Compound	Symmetry	Case	Method	Average in-plane stress (tensile positive) [GPa]
NdPd2Si2	I4/mmm	+1.6% biaxial strain in the (001) plane	PBEsol	2.333